reaction Ir(CH2CHCHCH2)Cp(g) + 3 CH3OH(g) → Ir(s) + 9/2 C2H2(g) + 3 CO(g) + 7 H2(g) by ωB97M(2) with measured sublimation enthalpies (remark: the same calculation in ωB97M-V missed its lab check) => enthalpy change of the reaction at 298 K 11.86 eV
hydroxylated (-111) surface of monoclinic ZrO2 (2.3 terminal OH/nm², 2.3 bridging OH/nm², 2.3 H2O/nm²) by r2SCAN ΔSCF on r2SCAN+rVV10 geometries (remark: its lab check passed, but had no case like this; its calibration, in a metal, may not carry over) => binding energy Eb of the 3d5/2 level of interior zirconium approximately 5 Å deep (with respect to the vacuum level, aligned to one measured peak) 186.20 eV
amorphous InGaZnO_x (In/Ga/Zn molar ratio 2/1/1), O atom (bonded to 2 In and 1 Ga; 2.59 Å from the defect) at an O vacancy (charge +2; the missing O was bonded to 2 In and 2 Zn; nearest metals Zn at 2.2 Å, Zn at 2.4 Å, In at 2.5 Å, In at 2.7 Å and Ga at 2.9 Å) by LAK on r2SCAN geometries (remark: such values missed their lab check; a learned potential made the glass; includes a lasting rearrangement of the glass) => ¹⁷O quadrupolar coupling constant C_Q 4.24 MHz
balanced reaction Mo(PF3)6(g) + 12 NH3(g) ⟶ Mo(s) + 18 HF(g) + 6 PH3(g) + 6 N2(g) by rev-vdW-DF2 (remark: this method missed its lab check, putting depositions too far uphill) => reaction energy without zero-point or thermal corrections 21.57 eV, reaction Gibbs energy at 200 °C with all gaseous species at partial pressures of 1 bar 6.99 eV, reaction Gibbs energy at 300 °C with all gaseous species at partial pressures of 1 bar 4.48 eV, reaction Gibbs energy at 400 °C with all gaseous species at partial pressures of 1 bar 1.96 eV
NH2/NH-terminated amorphous Si3N4 (4.3 NH2/nm², 4.3 NH/nm²), reaction C2F3O2* + H2O → CF3COOH + OH* at a full inhibitor layer of CF3COOH (bound by CF3COOH + NH2* → C2O2F3* + NH3; 3.4 per nm²), 1.16 nm² supercell by HSE06-D3(BJ)//r2SCAN+rVV10 (remark: r2SCAN+rVV10 missed its lab check on layers' densities and losses; its edge-sharing tetrahedra may be unusually reactive; one patch of a glass that a learned potential made; the slab has a lower form) => reaction energy before product desorption, relative to the separated reactants -0.79 eV, overall reaction energy, separated reactants to separated products -0.04 eV, desorption energy of the gaseous by-product 0.75 eV
bare TiN(100), reaction [C2H3O2]* + Hf(NMe2)4 → NMe2* + [C2H3O2]Hf(NMe2)3* (Hf(NMe2)4 = tetrakis(dimethylamido)hafnium) at a full inhibitor layer of acetic acid (bound by AcOH → C2H3O2* + ½ H2; 5.6 per nm²), 1.78 nm² cell, gas at 10 Pa by transition-state theory on optB88-vdW//r2SCAN+rVV10 (remark: not checked against measurements; from a constrained structure, not a true saddle; its electronic state is in doubt; the final products' energy is unknown; with estimated vibrations) => lg(r_net / s⁻¹) per site, competing pathways excluded, T = 150 °C -39.1, lg(r_net / s⁻¹) per site, competing pathways excluded, T = 250 °C -33.1, lg(r_net / s⁻¹) per site, competing pathways excluded, T = 350 °C -29.0
the aqueous cleavage of the Ge-Ge bond of Ge(SiH3)2(OH)-GeH3 (a cluster model of SiGe) by HF2⁻, 3 further explicit waters, etchant at 1 mol/L, direct path with no adduct by ωB97M-V/SMD//B3LYP-D4 (remark: this method missed its lab check; the change with temperature is unreliable; ωB97M-V's barriers for Ge and SiGe are far above those from measured etch rates) => Gibbs energy of activation at 80 °C taken as the largest increase from the reactants or any preceding minimum 144.1 kJ mol⁻¹, per-bond log10 TST rate (rate in s⁻¹) for 1 M etchant at T = 80 °C -8.5
amorphous WO3 with an OH density of 4.1 nm⁻², as a model of native W oxide, reaction O-H* + MoCl5 → O-MoCl4* + HCl, 1.46 nm² supercell by HSE06-D3(BJ)//r2SCAN+rVV10 (remark: r2SCAN+rVV10 missed its lab check on barriers; a lower path may exist; one patch of a glass that a learned potential made) => Ea from the adsorbed state 1.22 eV, transition-state energy referenced to the reactants at infinite separation -0.25 eV
NH2NH adsorbed on Ru(0001) precovered with 6.9 Cl per nm², 1.02 nm² cell by optB88-vdW//rev-vdW-DF2 (remark: the same calculation in rev-vdW-DF2 missed its lab check on clean surfaces) => formation energy ΔEf with respect to gaseous NH3 and H2 0.74 eV, shift in adsorption energy vs. the clean surface (positive if weaker) 0.67 eV
gaseous SnH3(NHMe) by PBE0-D3(BJ) => smallest Sn-H interatomic distance, central atom to ligand 1.707 Å, upper end of the range of central Sn to ligand H distances 1.720 Å, Sn-N bond distance, center to ligand 2.030 Å, intrinsic atomic orbital (IAO) charge of the central Sn atom 0.83 e, QTAIM atomic charge q(Sn) at the central atom 1.59 e
Al3Y in P6_3/mmc, off-center Cl on Y's site by PBEsol + defect scattering theory (remark: not checked against measurements; another form has nearly the same energy) => Tr(Δρ0)/(3c) (c → 0) 45.4 μΩ cm per at.%
Pt(111) single-crystal surface by RPBE => WF 5.55 eV
Ni2Al3 in P-3m1, off-center Cl on Ni's site by PBEsol + defect scattering theory (remark: not checked against measurements) => Tr(Δρ0)/(3c) (c → 0) 28.9 μΩ cm per at.%
fcc Cu(100) under a thin melt-quenched Al2O3 layer, layer of 49 atoms per nm², mean of 2 samples, 102 Å² surface cell by LAK + Boltzmann transport (remark: the same calculation in r2SCAN missed its lab check; a learned potential made the layer) => degree of diffuse electron scattering, 1 - p (0 when purely specular) 0.512, slope of film resistivity versus inverse thickness per surface, thick-film limit 5.83 μΩ cm nm
the reaction CH3CH* → CH3C* + H* on Co/Si-terminated CoSi2(110) by harmonic transition-state theory on RPBE//rev-vdW-DF2 (remark: a much lower path may exist) => log10(kf/s⁻¹) at 200 °C 0.8, log10(kf/s⁻¹) at 300 °C 3.0, log10(kf/s⁻¹) at 400 °C 4.6, log10 of the site-normalized backward rate constant in s⁻¹ at unit coverages, 300 °C 5.1
isolated In atom on substrate-free single-layer h-BN with a 21.8° misorientation tilt boundary of pentagons and heptagons having homonuclear N-N bonds, deposited from above, final relaxed position by r2SCAN+rVV10 => QB(In) 0.69 e, site-projected moment of In (Hirshfeld scheme) 0.01 μB, net spin magnetization 1 μB, distance of closest approach between In and N atoms 2.29 Å
second transition state in the aqueous cleavage of the Zr-O bond of Zr(OH)2F-OZr(OH)3 (a cluster model of ZrO2) by H2O2 (keeping its O-O bond), 3 further explicit waters, etchant at 1 mol/L, a path on which the metal first binds the new group; at this point: H transfer by ωB97M-V/SMD//B3LYP-D4 => Zr-O Wiberg bond order (bond to the leaving group) 0.49, IAO atomic charge at the Zr centre 1.76 e, IAO partial charge of the leaving oxygen atom -0.83 e
alpha-quartz SiO2, complex of carbon replacing silicon and germanium replacing silicon, charge -1, spin 1/2, about C1 symmetry, nucleus: Ge with 4 O at 1.80 to 2.00 Å, part of the defect and with the most spin by r2SCAN on HSE06 geometries (remark: this charge is never the stable one; the isotropic part lacks core polarization) => isotropic component of the germanium-73 hyperfine tensor -863 MHz, ⁷³Ge dipolar hyperfine constant T (A∥ = a_iso + 2T) -11.8 MHz
O-site N dopant in a-InGaZnO4, at the oxygen site bound to gallium at 1.85 and 1.86 Å and to zinc at 2.11 Å before defect formation by HISS (remark: a learned potential made the glass; not checked against measurements, and a related check on crystals missed; one site in one model) => V_O filling energy per ½N2 (charge 0 vacant, -1 occupied, εF at the CBM, negative if energy is released) -0.31 eV, V_O filling energy per ½N2 (charge +2 vacant, -1 occupied, εF at the CBM, negative if energy is released) -1.08 eV
the reaction TaF5* + SiI3* → TaF4* + SiFI3* on Si-terminated TaSi2(10-12) by optB88-vdW//rev-vdW-DF2 (remark: this method puts whole depositions too far uphill) => ΔEr (each adsorbed species calculated separately) 0.49 eV
reaction 11 Al(C2H5)3(g) + 2 Ta(CH3)3Cl2(g) → Ta2Al(s) + 6 Al(C2H5)2(CH3)(g) + 4 Al(C2H5)2Cl(g) + 13/2 C2H4(g) + 13/2 C2H6(g) by rev-vdW-DF2 (remark: this method missed its lab check, putting depositions too far uphill) => reaction energy without zero-point or thermal corrections -2.45 eV, reaction Gibbs energy at 200 °C with all gaseous species at partial pressures of 1 bar -9.29 eV, reaction Gibbs energy at 300 °C with all gaseous species at partial pressures of 1 bar -10.65 eV, reaction Gibbs energy at 400 °C with all gaseous species at partial pressures of 1 bar -11.96 eV
Co in P6_3/mmc, O trapped at a vacancy, ferromagnetic state, O–Co coordination number 5, including the cost of creating the vacancy, O from gaseous O2 by r2SCAN on rescaled RPBE geometries (remark: not checked against measurements; this functional tends to overestimate metals' moments) => energy of solution ΔE_sol (ZPE not included) 0.36 eV, ZPE-corrected solution energy (ZPE from RPBE) 0.39 eV
isolated Mo⁰–Rh⁰ atom pair, state: lowest found, energy reference: free atoms by scalar-relativistic MP2 (remark: not checked against measurements; less sure, as one determinant describes the pair poorly; far from CCSD(T), as second order isn't enough) => E_int at R = 1.8 Å -2.580 eV
gas-phase reaction MoOCl4 + Si(OOH)(OSiH3)3 → MoO(OOSi(OSiH3)3)Cl3 + HCl, second reactant: a molecular model of a hydroperoxide; surface modeled: silica by transition-state theory with Eckart tunneling on PW6B95-D3(BJ)//ωB97X-D3(BJ) (remark: not checked against measurements) => log10 of the bimolecular rate constant in cm³/(molecule·s) at 100 °C (high-pressure limit) -18.1, log10 of the bimolecular rate constant in cm³/(molecule·s) at 200 °C (high-pressure limit) -17.8, log10 of the bimolecular rate constant in cm³/(molecule·s) at 300 °C (high-pressure limit) -17.6, log10 of the bimolecular rate constant in cm³/(molecule·s) at 400 °C (high-pressure limit) -17.5
gaseous SnH2(NCMe), name: (acetonitrile)dihydridotin by B2GP-PLYP-D3(BJ)//ωB97X-D3(BJ) (remark: not checked against measurements) => vertical IE 7.53 eV, first adiabatic ionization energy 7.02 eV, adiabatic electron affinity EA_ad (anion fragments into a weakly bound complex) 0.96 eV, VDE of the anionic complex of weakly interacting fragments 1.55 eV
gaseous SiClBr, name: bromochlorosilylene by ωB97M-V//ωB97X-D3(BJ) (remark: not checked against measurements) => vertical electron affinity 0.93 eV, electron affinity E(optimized neutral) − E(optimized anion) 1.22 eV, vertical detachment energy of the anion 1.42 eV
Si(100)-(2×1), with one Cl on each dimer atom, one impact of a neutral 35 eV Ar atom, incident along the normal, aimed at a point 0.1 Å from the highest Si atom, on a line that passes 0.75 Å from Cl 1.9 Å above the top and 0.10 Å from Si at the top, slab at 0 K, depths below the host's highest atom, negative above it by r2SCAN molecular dynamics (remark: one trajectory, not a mean) => E_kin of the slab at 311 fs 8.86 eV, E_kin of the slab at 521 fs 6.80 eV
wurtzite GaN, sodium replacing gallium, charge 0, spin 1, about Cs symmetry, nucleus: Ga with 4 N at 1.93 to 1.94 Å, 1.94 Å from the atom with the most spin, mean of 2 alike, the higher in isotropic coupling's size of 2 such by r2SCAN on HSE06 geometries (remark: the isotropic part lacks core polarization; in a test radical the isotropic part was over 25% off the all-electron value) => ⁶⁹Ga isotropic hyperfine coupling -50.6 MHz, anisotropic part (A∥ − a_iso)/2 of the ⁶⁹Ga hyperfine interaction 0.78 MHz
polar orthorhombic (Pca21) ZrO2 with Sb on 12.5% of the cation sites and compensating vacancies on 3.12% of the O sites, stress-free, one quasi-random Zr28Sb4O62 cell, single domain, axis 1 the long one and 3 along the polarization as counted from fluorite by PBEsol (remark: not checked against measurements) => elastic stiffness constant C11 272 GPa, elastic stiffness constant C22 301 GPa, elastic stiffness constant C33 306 GPa, elastic stiffness constant C23 105 GPa, elastic stiffness constant C13 86 GPa, elastic stiffness constant C12 111 GPa
amorphous InGaZnO_x (In/Ga/Zn molar ratio 3/1/2), O atom (bonded to 1 In and 3 Zn; 3.07 Å from the defect) at interstitial H (charge -1; as H on metal; nearest metals Zn at 1.6 Å, Zn at 1.7 Å, Ga at 3.1 Å, In at 3.3 Å and In at 3.3 Å) by r²SCAN (remark: such values missed their lab check; a learned potential made the glass; usually not the lowest form at this charge) => ¹⁷O quadrupolar coupling constant C_Q -2.09 MHz, quadrupole asymmetry parameter η 0.37
*CH2CHCH → *CH2CHC + *H on the Co/Si-terminated CoSi(100) facet by RPBE//rev-vdW-DF2 => activation barrier relative to the adsorbed reactant 1.10 eV
elementary step SiH2CH3* → SiHCH3* + H* on the Si-terminated (011) surface of MnP-type RhSi (axes b < a < c) by r2SCAN+rVV10//rev-vdW-DF2 (remark: not checked against measurements) => ΔEr (each adsorbed species calculated separately) -0.11 eV